Computed values

r²SCAN+rVV10 run on orthorhombic CrGaSe3 (#36), sheet, thickness of 2 layers finished: electron affinity = 5.02 eV
DFT (LDA) run on rhombohedral PtRu (#166) finished: calculated band gap = 0.00 eV
DFT (r2SCAN) run on cubic CsN2V (#227), Zr substituting for vanadium, 1 of 8 replaced finished: substitution energy = 0.58 eV
DFT-PBEsol run on tetragonal LaOSe2Te (#129), (100) slab, 4.1 Å thick film finished: work function = 3.82 eV
r²SCAN+D3(BJ)-ATM run on Ca6IrAg5 (Cmmm) finished: density of states within about 0.4 eV of the Fermi level = 0.544 states/eV per atom
WC run on PbBiO2Cl (Cmcm), (110) surface, 20.4 Å film finished: ionization energy = 5.44 eV
DFT-PBEsol run on tetragonal CrFeNbTa (#99) finished: density of states within about 0.2 eV of the Fermi level = 0.695 states/eV per atom, mean Fermi velocity = 2.721 10⁵ m/s, spin polarisation near the Fermi level = 16.06 %, shear modulus (Hill average) = 77.66 GPa, Young's modulus (Hill average) = 209.8 GPa, elastic constant C11 = 399.3 GPa
DFT-PBEsol run on tetragonal Co4GaIn2Ru (#107) finished: volume = 13.2 Å³ per atom